With r2SCAN, we obtain for SrPb5Te6 in C2/m (in the unit cell of SrCa5Te6) (remark: without LO-TO splitting) an ω_max(Γ) of 140 cm^-1. With PBEsol+D4, we obtain for RbBrCl2 in P63/mmc (remark: without LO-TO splitting) an ω_max(Γ) of 310 cm^-1. Calculations on ScRhAu2 in P4/mmm (-3% strain applied along the [110] axis) with PET-MAD-S 1.6 (machine-learned potential) (remark: without LO-TO splitting) yield an ω_max(Γ) of 222 cm^-1. Calculations on Zn5S3Te2 in C2 (+1.5% strain applied along the [010] axis) with HSE06 (remark: without LO-TO splitting) yield an ω_max(Γ) of 304 cm^-1.